Crystal & Space group & Functional & Result \\
\hline
Na$_{2}$PtIr$_{2}$Se$_{6}$ & C2/m, no. 12 & r2SCAN meta-GGA & Pt 5d PDOS per atom integrated over occupied states 8.4; occupied Pt 5d band centre relative to the VBM -3.82 eV; Ir 5d PDOS per atom integrated over occupied states 7.7; occupied Ir 5d band centre relative to the VBM -2.34 eV; Se 4p PDOS per atom integrated over occupied states 4.5; occupied Se 4p band centre relative to the VBM -3.36 eV \\
BaTi$_{8}$S$_{16}$ & P$\bar{3}$m1, no. 164 & r2SCAN+rVV10 & Ba 5p PDOS per atom integrated over occupied states 6.0; occupied Ba 5p band centre relative to E$_{F}$ -13.78 eV; Ti 3d PDOS per atom integrated over occupied states 2.6; S 3p PDOS per atom integrated over occupied states 4.6; occupied S 3p band centre relative to E$_{F}$ -3.57 eV \\
BiW2O2Cl8 & P-1 & r2SCAN+U+rVV10 & Bi 6s PDOS per atom integrated over occupied states 2.0; occupied Bi 6s band centre relative to the VBM -10.36 eV; Bi 6p PDOS per atom integrated over occupied states 1.5; occupied Bi 6p band centre relative to the VBM -4.36 eV; W 5d PDOS per atom integrated over occupied states 3.6; occupied W 5d band centre relative to the VBM -4.56 eV \\
Na$_{4}$TlCe$_{3}$S$_{8}$ & R$\bar{3}$m, no. 166 & r2SCAN meta-GGA & S 3p PDOS per atom integrated over occupied states 4.8; occupied S 3p band centre relative to E$_{F}$ -2.56 eV \\
Ca$_{2}$AgSi$_{3}$ & Fmmm, no. 69 & r2SCAN meta-GGA & Ag 4d PDOS per atom integrated over occupied states 9.8; occupied Ag 4d band centre relative to E$_{F}$ -5.88 eV; Si 3p PDOS per atom integrated over occupied states 3.5; occupied Si 3p band centre relative to E$_{F}$ -3.18 eV \\
TlCu(SO$_{4}$)(OH) & P2$_{1}$/m, no. 11 & r2SCAN+U+rVV10 & H 1s PDOS per atom integrated over occupied states 0.3; occupied H 1s band centre relative to the VBM -6.31 eV; S 3p PDOS per atom integrated over occupied states 1.2; occupied S 3p band centre relative to the VBM -6.39 eV; O 2p PDOS per atom integrated over occupied states 4.9; occupied O 2p band centre relative to the VBM -3.35 eV \\
AgMgScF$_{6}$ & P$\bar{3}$1c, no. 163 & r2SCAN meta-GGA & Ag 4d PDOS per atom integrated over occupied states 10; occupied Ag 4d band centre relative to the VBM -0.54 eV; Sc 3d PDOS per atom integrated over occupied states 1.0; occupied Sc 3d band centre relative to the VBM -4.81 eV; F 2p PDOS per atom integrated over occupied states 5.7; occupied F 2p band centre relative to the VBM -4.14 eV \\
SrAlSi$_{2}$ & P$\bar{3}$m1, no. 164 & r2SCAN meta-GGA & Al 3p PDOS per atom integrated over occupied states 2.0; occupied Al 3p band centre relative to E$_{F}$ -4.41 eV; Si 3p PDOS per atom integrated over occupied states 3.3; occupied Si 3p band centre relative to E$_{F}$ -2.93 eV \\
CrGeS$_{3}$ & P2$_{1}$/m, no. 11 & r2SCAN+rVV10 & Cr 3d PDOS per atom integrated over occupied states 4.7; occupied Cr 3d band centre relative to the VBM -2.65 eV; Ge 4s PDOS per atom integrated over occupied states 1.5; occupied Ge 4s band centre relative to the VBM -8.25 eV; Ge 4p PDOS per atom integrated over occupied states 2.1; S 3p PDOS per atom integrated over occupied states 4.5 \\
NiAuIn$_{2}$ & Imm2, no. 44 & r2SCAN meta-GGA & In 5p PDOS per atom integrated over occupied states 2.2; occupied In 5p band centre relative to E$_{F}$ -3.80 eV \\
Ba$_{2}$Ag$_{3}$Au$_{4}$In & P$\bar{4}$m2, no. 115 & r2SCAN meta-GGA & Ba 5p PDOS per atom integrated over occupied states 6.0; occupied Ba 5p band centre relative to E$_{F}$ -13.91 eV; Ag 4d PDOS per atom integrated over occupied states 9.9; occupied Ag 4d band centre relative to E$_{F}$ -4.68 eV; Au 5d PDOS per atom integrated over occupied states 9.8; occupied Au 5d band centre relative to E$_{F}$ -4.36 eV \\
BaPt$_{4}$Sn$_{12}$ & Im$\bar{3}$, no. 204 & r2SCAN meta-GGA & Ba 5p PDOS per atom integrated over occupied states 6.0; occupied Ba 5p band centre relative to E$_{F}$ -13.74 eV; Pt 5d PDOS per atom integrated over occupied states 9.0; occupied Pt 5d band centre relative to E$_{F}$ -3.55 eV; Sn 5s PDOS per atom integrated over occupied states 1.5; occupied Sn 5s band centre relative to E$_{F}$ -7.01 eV \\
IO$_{3}$ (diiodine hexaoxide) & P$\bar{1}$, no. 2 & r2SCAN+rVV10 & I 5p PDOS per atom integrated over occupied states 1.8; occupied I 5p band centre relative to the VBM -5.44 eV; O 2p PDOS per atom integrated over occupied states 4.8; occupied O 2p band centre relative to the VBM -2.15 eV \\
C$_{15}$H$_{16}$BrNO$_{4}$ & P2$_{1}$, no. 4 & r2SCAN+rVV10 & N 2p PDOS per atom integrated over occupied states 3.5; occupied N 2p band centre relative to the VBM -6.08 eV; Br 4p PDOS per atom integrated over occupied states 5.0; occupied Br 4p band centre relative to the VBM -1.80 eV \\
Hf$_{2}$ZrCo$_{2}$Si$_{3}$ & Cmcm, no. 63 & r2SCAN meta-GGA & Si 3p PDOS per atom integrated over occupied states 3.0; occupied Si 3p band centre relative to E$_{F}$ -3.61 eV \\
Rh$_{2}$IrGe$_{4}$ & C2/m, no. 12 & r2SCAN meta-GGA & Ge 4p PDOS per atom integrated over occupied states 2.5; occupied Ge 4p band centre relative to E$_{F}$ -3.47 eV \\
ScAg$_{8}$Zn$_{2}$ & C2/m, no. 12 & r2SCAN meta-GGA & Sc 3d PDOS per atom integrated over occupied states 1.9; occupied Sc 3d band centre relative to E$_{F}$ -2.26 eV; Ag 4d PDOS per atom integrated over occupied states 9.8; occupied Ag 4d band centre relative to E$_{F}$ -5.20 eV; Zn 3d PDOS per atom integrated over occupied states 10; occupied Zn 3d band centre relative to E$_{F}$ -7.78 eV \\
RbZnIn$_{2}$Br$_{5}$ & I4/mcm, no. 140 & r2SCAN+rVV10 & Rb 4p PDOS per atom integrated over occupied states 6.0; occupied Rb 4p band centre relative to the VBM -10.33 eV; Zn 3d PDOS per atom integrated over occupied states 10; occupied Zn 3d band centre relative to the VBM -6.86 eV; In 5s PDOS per atom integrated over occupied states 1.9; occupied In 5s band centre relative to the VBM -2.59 eV \\
Rh4Pt2In2B & I4/mmm & r2SCAN meta-GGA & In 5p PDOS per atom integrated over occupied states 2.0; occupied In 5p band centre relative to E$_{F}$ -3.92 eV; B 2p PDOS per atom integrated over occupied states 2.4; occupied B 2p band centre relative to E$_{F}$ -5.23 eV \\
Ba$_{2}$Cu$_{5}$Zn$_{12}$ & R$\bar{3}$m, no. 166 & r2SCAN meta-GGA & Ba 5p PDOS per atom integrated over occupied states 6.0; occupied Ba 5p band centre relative to E$_{F}$ -13.49 eV; Cu 3d PDOS per atom integrated over occupied states 9.8; occupied Cu 3d band centre relative to E$_{F}$ -3.23 eV; Zn 3d PDOS per atom integrated over occupied states 10; occupied Zn 3d band centre relative to E$_{F}$ -7.53 eV \\
C14H6S4 & C2/c & r2SCAN+rVV10 & C 2p PDOS per atom integrated over occupied states 3.0; H 1s PDOS per atom integrated over occupied states 0.7; occupied H 1s band centre relative to the VBM -7.21 eV; S 3p PDOS per atom integrated over occupied states 3.9; occupied S 3p band centre relative to the VBM -4.42 eV \\
P$_{2}$Se & Cm, no. 8 & r2SCAN+rVV10 & P 3p PDOS per atom integrated over occupied states 3.2; Se 4p PDOS per atom integrated over occupied states 4.2; occupied Se 4p band centre relative to the VBM -3.77 eV \\
Rb4SnGeSe6 & P1 & r2SCAN+rVV10 & Rb 4p PDOS per atom integrated over occupied states 6.0; occupied Rb 4p band centre relative to the VBM -10.15 eV; Sn 5s PDOS per atom integrated over occupied states 1.2; occupied Sn 5s band centre relative to the VBM -7.55 eV; Sn 5p PDOS per atom integrated over occupied states 2.1; Ge 4s PDOS per atom integrated over occupied states 1.3 \\
Ag12Zn3Ga & P4/mmm & r2SCAN meta-GGA & Ag 4d PDOS per atom integrated over occupied states 9.9; occupied Ag 4d band centre relative to E$_{F}$ -5.10 eV; Zn 3d PDOS per atom integrated over occupied states 10; occupied Zn 3d band centre relative to E$_{F}$ -7.74 eV; Ga 4s PDOS per atom integrated over occupied states 1.5; occupied Ga 4s band centre relative to E$_{F}$ -6.39 eV \\